Simulation summary

Compound	System	Method	Remark	Transition level above valence band of 4H-SiC (0/-1) [eV]
C interstitial near the 4H-SiC(11$\bar{2}$0)/nitrided SiO$_2$ interface	0.1 Å into the amorphous SiO2 from interface 2, bonded to 1 H + 1 N + 1 Si at charge +2, bonded to 1 O + 2 Si at charge -2	TASK	one site in one model; one charge is only metastable; includes a wider rearrangement of the stack; its rebonding leaves an atom further out short of a bond; the defect moves or rebonds away from this site; the same calculation in HSE06 missed its lab check	3.39